We ran rev-vdW-DF2 on silver adatom on a free-standing trigonal-prismatic (2H) WSe$_2$ monolayer (remark: not checked against measurements) and found that its E^f[D^0] with fcc Ag as the Ag reservoir is 2.17 eV.
We ran HSE06 hybrid DFT on P-doped Janus 2H-WSSe monolayer, P on the Se sublattice, free-standing (remark: not checked against measurements) and found that its formation energy when neutral (from black P and solid Se) is 1.62 eV.
When Nb on Mo's site beside O on S's site in free-standing monolayer 2H-MoS2 is calculated with HSE06 hybrid DFT (remark: not checked against measurements), the formation energy when neutral (from bcc Nb, O2 gas, bcc Mo and α-S) is -1.69 eV.
When Mo-site Ti in free-standing 2H-MoTe$_2$ single layer is calculated with rev-vdW-DF2 (remark: a lower bound, as the guest's own compounds aren't counted; not checked against measurements), the neutral defect formation energy under Mo-rich conditions, with μ_Ti referenced to hcp Ti is -0.44 eV and the neutral defect formation energy under Te-rich conditions, with μ_Ti referenced to hcp Ti is -0.97 eV.
When intralayer Li interstitial in free-standing monolayer 2H-MoSe$_2$ is calculated with rev-vdW-DF2 (remark: the same atoms are lower as another defect; not checked against measurements), the formation energy for charge state q = 0, with μ_Li from body-centered cubic Li is 3.01 eV.
When W-site Y in free-standing 2H-WS$_2$ single layer is calculated with HSE06 hybrid DFT (remark: not checked against measurements), the E$_f$(q = 0), μ_Y = μ(hcp Y), μ_W = μ(bcc W) is 1.12 eV.
When Hf monovacancy in a freestanding 1T-phase HfS$_2$ monolayer is calculated with HSE06 hybrid DFT (remark: depends on the cell's size; not checked against measurements), the E$_f$ (q = 0) vs. hcp Hf is 7.78 eV, the neutral defect formation energy (Hf-rich) is 7.78 eV and the neutral defect formation energy (S-rich) is 2.46 eV.
When Ir on Pt's site beside a vacancy of S in free-standing monolayer 1T-PtS2 is calculated with rev-vdW-DF2 (remark: not checked against measurements), the formation energy when neutral (from fcc Ir, fcc Pt and α-S) is 2.37 eV.
When P_Se in a penta-PdSe$_2$ single layer without substrate is calculated with rev-vdW-DF2 (remark: not checked against measurements), the formation energy when neutral (from black P and solid Se) is 0.58 eV.
When monolayer puckered SnSe (free-standing) containing Cl_Se is calculated with HSE06 hybrid DFT (remark: depends on the cell's size; not checked against measurements), the formation energy for charge state q = 0, with μ_Se from solid Se and the other species referenced to Cl$_2$ gas is 0.43 eV.
When Li adatom on a freestanding h-BN monolayer is calculated with r2SCAN+rVV10 (remark: not checked against measurements), the formation energy for charge state q = 0, with μ_Li from body-centered cubic Li is 1.47 eV.
We ran HSE06 hybrid DFT on Br_Se in free-standing monolayer GaSe (remark: a lower bound, as the guest's own compounds aren't counted; not checked against measurements) and found that its E$_{form}$ (neutral, Ga-rich, solid Br reservoir) is 0.05 eV and its E$_{form}$ (neutral, Se-rich, solid Br reservoir) is 1.47 eV.
When a vacancy of Pt in free-standing monolayer 1T-PtSe2 is calculated with r2SCAN+rVV10 (remark: depends on the cell's size; not checked against measurements), the E^f[D^0] with fcc Pt as the Pt reservoir is 3.50 eV, the neutral defect formation energy (Pt-rich) is 3.50 eV and the neutral defect formation energy (Se-rich) is 2.44 eV.
We ran HSE06 hybrid DFT on vanadium on Zr's site in free-standing monolayer 1T-ZrS2 (remark: a hybrid suits the metal reservoir poorly; not checked against measurements) and found that its formation energy when neutral (from bcc V and hcp Zr) is 2.62 eV.
We ran rev-vdW-DF2 on O substitutional at the Se site of freestanding single-layer 1T-HfSe$_2$ (remark: not checked against measurements) and found that its formation energy for charge state q = 0, with μ_Se from solid Se and the other species referenced to O$_2$ gas is -2.98 eV.
When Sb on Se's site in free-standing monolayer InSe is calculated with rev-vdW-DF2 (remark: a lower bound, as the guest's own compounds aren't counted; not checked against measurements), the E$_{form}$ (neutral, In-rich, solid Sb reservoir) is 1.13 eV and the E$_{form}$ (neutral, Se-rich, solid Sb reservoir) is 2.02 eV.
We ran rev-vdW-DF2 on titanium adatom on free-standing single-layer 1T-ZrSe$_2$ (remark: depends on the cell's size; not checked against measurements) and found that its E$_f$ (q = 0) vs. hcp Ti is 0.38 eV.
We ran rev-vdW-DF2 on P on Se's site in free-standing monolayer GeSe (puckered) (remark: a carrier spreads over the cell; a lower bound, as the guest's own compounds aren't counted; not checked against measurements) and found that its E$_{form}$ (neutral), Ge-rich, P from black P is 0.92 eV and its E$_{form}$ (neutral), Se-rich, P from black P is 1.22 eV.
We ran HSE06 hybrid DFT on monolayer puckered SnS (free-standing) containing Ga_Sn (remark: a lower bound, as the guest's own compounds aren't counted; not checked against measurements) and found that its E$_{form}$ (neutral, Sn-rich, solid Ga reservoir) is 0.47 eV and its E$_{form}$ (neutral, S-rich, solid Ga reservoir) is -0.35 eV.
When N_Mo in free-standing monolayer MoSi$_2$N$_4$ is calculated with rev-vdW-DF2 (remark: not checked against measurements), the formation energy when neutral (from N2 gas and bcc Mo) is 9.88 eV.
When an adsorbed S adatom on a free-standing pentagonal PdS$_2$ sheet one layer thick is calculated with HSE06 hybrid DFT (remark: a hybrid suits the metal reservoir poorly; not checked against measurements), the E$_f$ (q = 0) vs. α-S is 0.85 eV, the neutral defect formation energy (S-rich) is 0.85 eV and the neutral defect formation energy (Pd-rich) is 1.49 eV.